r2SCAN predicts that the (112) surface of BaUSiO6 [P42/m] (on: anion) has an adsorption energy of H on an anion of -1.20 eV.
r2SCAN gives W17FeSi36 (tungsten iron silicide) [P4/mmm] a net magnetic moment of 0.0 μB per atom.
r2SCAN predicts that the (10-11) surface of V2AlC MAX phase [P63/mmc] has a surface energy of 2.5 J/m².
PET-MAD gives the (001) face of Pd5HgP (palladium mercury phosphide) [P4/mmm] an adsorption energy of whole H2O by a learned potential, which relaxed the structures of -0.46 eV.
r2SCAN gives the (112) face of TaW2Mo2 intermetallic [P4/nmm] a surface energy of 3.5 J/m².
HSE06 gives HfTiO4 (hafnium titanium oxide) [P2_12_12] a calculated least direct gap of 4.38 eV, a density of 7.19 g/cm³ and an energy above competing phases of 56 meV/atom. Experiment gives HfTiO4 (Pbcn) a density of 7.21 g/cm³.
r²SCAN+U predicts that Ti9V15O56 (titanium vanadium oxide) [R3] has a formation energy of -2.6 eV per atom.
HSE06 gives K3VO3(O2) [Cm] a calculated least direct gap of 4.79 eV.
r2SCAN predicts that NbIn4 [Im-3m] has a shear modulus of 37 GPa and a Young's modulus of 92 GPa.
r²SCAN+rVV10 predicts that Cs3Sr2Ni8Ge8 (cesium strontium nickel germanide) [P4/mmm] has a net magnetic moment of 0.0 μB per atom.
r²SCAN+rVV10 gives the (110) face of Mg2MnN2 (magnesium manganese nitride) [I4/mmm] a surface energy of 0.9 J/m².
r2SCAN gives CaGeSiO5 [P2_12_12_1] a density of 4.13 g/cm³ and a cohesive energy of 5.78 eV/atom.
harmonic phonons (r²SCAN, with PBEsol+U's Born charges) predicts that Ba6SrCuSn8O24 [Amm2] (element: Cu) has a lowest optical phonon at Γ (negative if imaginary) by r2SCAN of 77 cm⁻¹, a highest phonon at Γ without the LO shift by r2SCAN of 754 cm⁻¹, a lowest phonon among the waves that double the cell (negative if imaginary) by r2SCAN of 45 cm⁻¹, a most imaginary phonon (negative, or 0 if there is none) by r2SCAN of 0 cm⁻¹, a top of the phonon spectrum by r2SCAN of 760 cm⁻¹ and a mean phonon frequency by r2SCAN of 301 cm⁻¹.
r2SCAN predicts that Ba5In3HfNb3O18 [C2/m] has a net magnetic moment of 0.0 μB per atom.
r2SCAN gives a neutral vacancy on the carbon sublattice in Hf2TiNb4C5 (hafnium titanium niobium carbide) [P-3m1] a change of the net moment by a vacancy of 0.00 μB.
PBEsol predicts that Zr2TiGe2C2 [P-3m1] has a net magnetic moment of 0.0 μB per atom.